DFT results

- orthorhombic La5IrSb2 (Pnma): r²SCAN magnetic moment 0.0 μB per atom
- triclinic Sr2VO4 (P-1): r2SCAN+U magnetic moment 0.0 μB per atom
- Ti5Si3 (P63/mcm): r2SCAN+rVV10 magnetic moment 0.0 μB per atom
- cubic MgCuIn (F-43m): r2SCAN+rVV10 magnetic moment 0.0 μB per atom